Crystal & System & Functional & Result \\
\hline
the gas-phase reaction Ru(C2H5)Cp(CO)2 + HOSiH2OSiH2OH → Ru(OSiH2OSiH2OH)Cp(CO)2 + C2H6 & second reactant: a molecular model of a pair of neighbouring silanols; surface modeled: silica & ωB97X-D3(BJ) & H-O distance (shorter reacting bond in the second reactant) 0.96 Å; H-O Mayer bond order (shorter reacting bond in the second reactant) 0.94; H-O distance (longer reacting bond in the second reactant) 0.97 Å \\
first-order saddle point on the gas-phase protolysis pathway from Hf(CH₃O)₃(NH₂) + NH₃ to Hf(CH₃O)₂(NH₂)₂ + CH₃OH & reaction path with spin multiplicity 1 & ωB97X-D3(BJ) & distance between the H and O atoms of the bond being made 1.16 Å; H–O Mayer bond order (forming bond) 0.53 \\
post-reactive complex in the gas-phase reaction of Nb(CH₃O)₅ with HI to give Nb(CH₃O)₄I and CH₃OH & total electron spin 0 & ωB97X-D3(BJ) & H-O bond distance (bond that forms during the reaction) 0.97 Å; Mayer bond index of the H-O bond that the reaction creates 0.91 \\
transition state of the gas-phase protolysis Pt(acac)2 + H2O2 → Pt(acac)(OOH) + Hacac & singlet path; Hacac: acetylacetone (enol), acac: acetylacetonate & ωB97X-D3(BJ) & distance between the H and O atoms of the bond being made 1.27 Å; H–O Mayer bond order (forming bond) 0.43 \\